Simulation summary

| Formula | Functional | Remark | Thermodynamic energy threshold E_thr at 0 K [eV] |
|---|---|---|---|
| ionizing electron–P(SH)3 collision producing P(SH)2 + SH⁺ + 2e in the gas phase | CCSD(T)//ωB97X-D3(BJ) | not checked against measurements | 12.91 |